GeSi₅ (space group P3m1, trigonal) was studied in GFN1-xTB (tight binding), where its VRH shear modulus G equals 44.23 GPa, its E_Hill equals 112.7 GPa, its c11 equals 149.0 GPa, its c12 equals 53.99 GPa, its c13 equals 46.23 GPa and its c33 equals 156.2 GPa.